First-principles data

## FeCoTe4 (P2/m), sheet, 1 layer
rVV10 results
magnetic moment: 0.3 μ_B/atom

## HgGeSe (P3m1), Ga substituting for Hg, 11.1% Ga
GGA-PBEsol results
N(E) within ~0.4 eV of EF: 0.257 states/eV per atom

## ordered In₀.₇₅Al₀.₂₅Sb (C2), neutral Sb vacancy (V(Sb)) (next to 1 Al and 3 In), 48-atom host supercell
HSE06 results
calculated energy separation between the highest filled and lowest empty states: 0.000 eV

## Ba4SrInGa5 (P-6m2), Al substituting for Ga (3-fold site), 1 in 20
GGA-PBEsol results
N(E) within ~0.4 eV of EF: 0.596 states/eV per atom